First-principles data

formula  symmetry  theory  remark  result
In2Cu2Sn  C2/c  PET-MAD-S 1.6 (machine-learned potential)  -  VRH shear modulus G 22.17 GPa; Hill Young's modulus EH 60.32 GPa; Poisson's ratio (Voigt–Reuss–Hill average) 0.361; longitudinal sound velocity vl (polycrystalline) 3.593 km s⁻¹; aggregate shear-wave velocity VS 1.677 km s⁻¹; Debye temperature ΘD from the average sound velocity 207.0 K
Sc3InTi2Zn2N2  Fmmm  PET-OMat-S (machine-learned potential)  -  VRH shear modulus G 62.64 GPa; Hill Young's modulus EH 156.6 GPa; largest normal-mode wavenumber at the simulation cell's Brillouin-zone center 526.9 cm⁻¹; Poisson's ratio (Voigt–Reuss–Hill average) 0.250; longitudinal sound velocity vl (polycrystalline) 6.067 km s⁻¹; aggregate shear-wave velocity VS 3.502 km s⁻¹
Rb2KTaNb2O9  P3m1  DFT-PBEsol  -  VRH shear modulus G 35.28 GPa; Hill Young's modulus EH 96.75 GPa; C11 235.3 GPa; C12 90.20 GPa; C13 59.55 GPa; C33 238.1 GPa
Ag2CdSnTe3Se  Cm  PET-OMat-S+D3(BJ) (machine-learned potential)  -  VRH shear modulus G 10.87 GPa; Hill Young's modulus EH 29.95 GPa; largest normal-mode wavenumber at the simulation cell's Brillouin-zone center 205.3 cm⁻¹; Poisson's ratio (Voigt–Reuss–Hill average) 0.378; longitudinal sound velocity vl (polycrystalline) 3.054 km s⁻¹; aggregate shear-wave velocity VS 1.352 km s⁻¹
Sr3Co2O4Cl2  I4/mmm  MACE-MPA-0 (machine-learned potential)  -  VRH shear modulus G 32.31 GPa; Hill Young's modulus EH 80.96 GPa; C11 117.0 GPa; C12 75.30 GPa; C13 24.87 GPa; C33 60.60 GPa
CaSnN2  R-3m  SevenNet-0 (machine-learned potential)  -  VRH shear modulus G 52.60 GPa; Hill Young's modulus EH 138.5 GPa; C11 208.4 GPa; C12 91.70 GPa; C13 70.89 GPa; C33 250.4 GPa
Ba6FeCoC8  P-1  PET-OMat-S (machine-learned potential)  -  VRH shear modulus G 16.05 GPa; Hill Young's modulus EH 42.21 GPa; largest normal-mode wavenumber at the simulation cell's Brillouin-zone center 1614 cm⁻¹; excess enthalpy over a mechanical mixture of C2/m Ba3CoC4 and C2/m Ba3FeC4 0.773 meV atom⁻¹; Poisson's ratio (Voigt–Reuss–Hill average) 0.315; longitudinal sound velocity vl (polycrystalline) 3.453 km s⁻¹
Hf4C2SbAs  P-6m2  PET-MAD-S 1.6 (machine-learned potential)  -  VRH shear modulus G 99.86 GPa; Hill Young's modulus EH 245.4 GPa; C11 247.6 GPa; C12 70.60 GPa; C13 110.5 GPa; C33 292.8 GPa
TeS2  C2  PET-OMAD-S+D3(BJ) (machine-learned potential)  doubtful: this method may have relaxed the cell to another structure than the given one  VRH shear modulus G 20.02 GPa; Hill Young's modulus EH 51.03 GPa
Hf2Ru6C  Fm-3m  PET-OMat-S (machine-learned potential)  -  VRH shear modulus G 98.11 GPa; Hill Young's modulus EH 259.5 GPa; C11 316.7 GPa; C12 207.7 GPa; C44 145.3 GPa; Poisson's ratio (Voigt–Reuss–Hill average) 0.323
Sr2Cu3Al6  P-62m  PET-MAD-S 1.6 (machine-learned potential)  -  VRH shear modulus G 37.54 GPa; Hill Young's modulus EH 93.35 GPa; C11 108.2 GPa; C12 37.93 GPa; C13 37.72 GPa; C33 102.8 GPa
Al2SnTe  I-42d  MACE-MPA-0 (machine-learned potential)  -  VRH shear modulus G 17.03 GPa; Hill Young's modulus EH 45.43 GPa; C11 61.43 GPa; C12 39.24 GPa; C13 36.88 GPa; C33 60.71 GPa
MgNi6In5  C2/m  SevenNet-l3i5 (machine-learned potential)  -  VRH shear modulus G 15.97 GPa; Hill Young's modulus EH 45.84 GPa; Poisson's ratio (Voigt–Reuss–Hill average) 0.435; longitudinal sound velocity vl (polycrystalline) 4.032 km s⁻¹; aggregate shear-wave velocity VS 1.365 km s⁻¹; Debye temperature ΘD from the average sound velocity 186.0 K
TiVC  I4_1md  PET-OMat-S (machine-learned potential)  -  VRH shear modulus G 78.08 GPa; Hill Young's modulus EH 201.4 GPa; C11 298.4 GPa; C12 85.04 GPa; C13 136.8 GPa; C33 165.0 GPa
chalcopyrite ZnGeAs2  -  PET-MAD-S 1.6 (machine-learned potential)  -  VRH shear modulus G 38.98 GPa; Hill Young's modulus EH 97.41 GPa; C11 99.76 GPa; C12 46.61 GPa; C13 47.77 GPa; C33 99.46 GPa
YLuSc2In2O  Cmcm  SevenNet-0 (machine-learned potential)  -  VRH shear modulus G 21.63 GPa; Hill Young's modulus EH 59.07 GPa; largest normal-mode wavenumber at the simulation cell's Brillouin-zone center 332.1 cm⁻¹; excess enthalpy over a mechanical mixture of I4/mmm Y2Sc2In2O and I4/mmm Lu2Sc2In2O -5.652 meV atom⁻¹; Poisson's ratio (Voigt–Reuss–Hill average) 0.365; longitudinal sound velocity vl (polycrystalline) 4.028 km s⁻¹
YAgSe2  P-421m  DFT-PBEsol  -  VRH shear modulus G 28.50 GPa; Hill Young's modulus EH 73.44 GPa; C11 92.26 GPa; C12 43.05 GPa
BaSr3Se3Te  Immm  hybrid DFT (HSE06)  -  VRH shear modulus G 24.85 GPa; Hill Young's modulus EH 61.57 GPa; excess enthalpy over a mechanical mixture of I4/mmm Ba4Se3Te and I4/mmm Sr4Se3Te 21.05 meV atom⁻¹; Poisson's ratio (Voigt–Reuss–Hill average) 0.239; longitudinal sound velocity vl (polycrystalline) 3.949 km s⁻¹; aggregate shear-wave velocity VS 2.313 km s⁻¹
RaCoN3  C2/m  PET-MAD-S 1.6 (machine-learned potential)  -  VRH shear modulus G 13.15 GPa; Hill Young's modulus EH 36.33 GPa; Poisson's ratio (Voigt–Reuss–Hill average) 0.381; longitudinal sound velocity vl (polycrystalline) 3.483 km s⁻¹; aggregate shear-wave velocity VS 1.527 km s⁻¹; Debye temperature ΘD from the average sound velocity 191.5 K
Cs2NaYCl6  Fm-3m  DFT (r2SCAN)  -  VRH shear modulus G 12.93 GPa; Hill Young's modulus EH 32.50 GPa; C11 45.26 GPa; C12 10.82 GPa; C44 10.65 GPa; Poisson's ratio (Voigt–Reuss–Hill average) 0.257
CsSnSbBr6  P312  DFT-PBEsol  -  VRH shear modulus G 2.38 GPa; Hill Young's modulus EH 6.62 GPa; C11 17.14 GPa; C12 13.41 GPa; C13 8.07 GPa
Hg2Zn3S3Te2  Cm  Stillinger-Weber (force field)  -  VRH shear modulus G 26.60 GPa; Hill Young's modulus EH 71.31 GPa; largest normal-mode wavenumber at the simulation cell's Brillouin-zone center 426.5 cm⁻¹; Poisson's ratio (Voigt–Reuss–Hill average) 0.340; longitudinal sound velocity vl (polycrystalline) 4.188 km s⁻¹; aggregate shear-wave velocity VS 2.061 km s⁻¹
RuRhNi2Cu8  I4/mmm  PET-OMat-S (machine-learned potential)  -  VRH shear modulus G 57.71 GPa; Hill Young's modulus EH 155.5 GPa; largest normal-mode wavenumber at the simulation cell's Brillouin-zone center 264.2 cm⁻¹; excess enthalpy over a mechanical mixture of P4/mmm RhNiCu4 and P4/mmm RuNiCu4 11.46 meV atom⁻¹; Poisson's ratio (Voigt–Reuss–Hill average) 0.347; longitudinal sound velocity vl (polycrystalline) 5.091 km s⁻¹
LuYO4  Cm  MACE-MPA-0 (machine-learned potential)  -  VRH shear modulus G 59.75 GPa; Hill Young's modulus EH 159.4 GPa; Poisson's ratio (Voigt–Reuss–Hill average) 0.334; longitudinal sound velocity vl (polycrystalline) 5.795 km s⁻¹; aggregate shear-wave velocity VS 2.896 km s⁻¹; Debye temperature ΘD from the average sound velocity 414.2 K
In5GaSe3S3  Cm  rVV10  -  VRH shear modulus G 14.76 GPa; Hill Young's modulus EH 37.89 GPa; Poisson's ratio (Voigt–Reuss–Hill average) 0.283
MnRhPtAl  F-43m  PET-OMat-S (machine-learned potential)  doubtful: the cell is unstable against strain in DFT  VRH shear modulus G 32.63 GPa; Hill Young's modulus EH 92.25 GPa; C11 179.4 GPa; C12 177.2 GPa; C44 103.6 GPa; Poisson's ratio (Voigt–Reuss–Hill average) 0.414
YWN2  Pnma  DFT-PBEsol  -  VRH shear modulus G 164.3 GPa; Hill Young's modulus EH 405.7 GPa; Poisson's ratio (Voigt–Reuss–Hill average) 0.235; longitudinal sound velocity vl (polycrystalline) 6.665 km s⁻¹; aggregate shear-wave velocity VS 3.924 km s⁻¹; Debye temperature ΘD from the average sound velocity 570.3 K
SrCaAg2O4  P-1  SevenNet-l3i5 (machine-learned potential)  -  VRH shear modulus G 34.70 GPa; Hill Young's modulus EH 90.74 GPa; largest normal-mode wavenumber at the simulation cell's Brillouin-zone center 484.2 cm⁻¹; excess enthalpy over a mechanical mixture of C2/m SrAgO2 and C2/m CaAgO2 3.728 meV atom⁻¹; Poisson's ratio (Voigt–Reuss–Hill average) 0.307; longitudinal sound velocity vl (polycrystalline) 4.699 km s⁻¹
SrCaAl2O5  Cm  rigid-ion Morse (force field)  -  VRH shear modulus G 52.81 GPa; Hill Young's modulus EH 141.1 GPa; largest normal-mode wavenumber at the simulation cell's Brillouin-zone center 822.7 cm⁻¹; Poisson's ratio (Voigt–Reuss–Hill average) 0.336; longitudinal sound velocity vl (polycrystalline) 7.258 km s⁻¹; aggregate shear-wave velocity VS 3.607 km s⁻¹
Sr3Cu2Ge3  Cmcm  PET-OMat-S (machine-learned potential)  -  VRH shear modulus G 28.15 GPa; Hill Young's modulus EH 69.46 GPa; Poisson's ratio (Voigt–Reuss–Hill average) 0.234; longitudinal sound velocity vl (polycrystalline) 4.013 km s⁻¹; aggregate shear-wave velocity VS 2.365 km s⁻¹; Debye temperature ΘD from the average sound velocity 266.6 K
Ag2SiSTe2  Cmc2_1  PET-OMAD-S (machine-learned potential)  -  VRH shear modulus G 12.67 GPa; Hill Young's modulus EH 34.85 GPa; largest normal-mode wavenumber at the simulation cell's Brillouin-zone center 423.2 cm⁻¹; Poisson's ratio (Voigt–Reuss–Hill average) 0.375; longitudinal sound velocity vl (polycrystalline) 3.337 km s⁻¹; aggregate shear-wave velocity VS 1.492 km s⁻¹
KCaBiI6  P312  PET-OMAD-S (machine-learned potential)  -  VRH shear modulus G 4.24 GPa; Hill Young's modulus EH 11.09 GPa; C11 19.17 GPa; C12 9.41 GPa; C13 6.77 GPa; C33 9.87 GPa